formula	space group	method	total magnetic moment per atom [μ_B/atom]
orthorhombic CaCu3O4	Cmmm, No. 65	r2SCAN	0.00
monoclinic BaYb2Mo4O16	C2/c, No. 15	r2SCAN	0.09
Mn2Fe21B6	Fm-3m	r2SCAN	1.45
hexagonal Ti3Rh2IrGa3	P-62m, No. 189	r2SCAN	0.00
rhombohedral CrSbS2	R-3m, No. 166	r2SCAN	0.00
tetragonal Sr4Cu2Fe3O8Se2	I4/mmm, No. 139	r2SCAN	0.02
NaNp2Cl8	C2/m	r2SCAN+U	0.64
monoclinic MnBr4	P2/c, No. 13	r2SCAN+U+rVV10	0.60
tetragonal YbSb2O4Cl	P4/mmm, No. 123	r2SCAN	0.00
cuspidine-type Gd4Ga2O9	-	r2SCAN	0.00
orthorhombic LiTl2PuF6	Pmmn, No. 59	r2SCAN+U	0.50
orthorhombic HfTaCo2H6	Amm2, No. 38	r2SCAN	0.00
triclinic BaCrPuN4	P-1, No. 2	r2SCAN	0.57
trigonal AgPtPuO6	P-31c, No. 163	r2SCAN	0.00
tetragonal Sr4CuRu3O12	I4/mmm, No. 139	r2SCAN+U	0.00
orthorhombic TlMnRhSe3	Cmcm, No. 63	r2SCAN	0.00
Cr2Mn3C2	C2/c	r2SCAN	0.43
monoclinic TlCuAsCl6	C2, No. 5	r2SCAN+rVV10	0.00
tetragonal Y6ScIn	P4/mmm, No. 123	r2SCAN	0.00
cubic Mn3Zn2N	P4_132, No. 213	r2SCAN	0.00
orthorhombic Ba3Sr2Ca3	Pmmn, No. 59	r2SCAN	0.01
monoclinic AgSnGeO5	C2/c, No. 15	r2SCAN	0.00
tetragonal SrCoIrAs2	I-4m2, No. 119	r2SCAN	0.00
cubic K4CdNp3O12	Im-3m, No. 229	r2SCAN	0.00
monoclinic TlCoInF6	C2/m, No. 12	r2SCAN+U	0.00
trigonal TlSrMnBr6	P-3, No. 147	r2SCAN+U+rVV10	0.00
tetragonal Cs2RhBr2Cl4	I4/mmm, No. 139	r2SCAN+rVV10	0.11
Ca2GdSbO6	Pc	r2SCAN	0.70
orthorhombic CoC2N4H2	Pnnm, No. 58	r2SCAN	0.33
monoclinic Cs3VF6	P2_1/c, No. 14	r2SCAN+U	0.20
monoclinic YMn4B4	P2/c, No. 13	r2SCAN	0.00
tetragonal MnPaGe2O8	I-4m2, No. 119	r2SCAN+U	0.33